Cd2TlRbK2Si2S8 (space group P222) | HSE | mean Rb–neighbor distance (14 nearest neighbors): 3.551 Å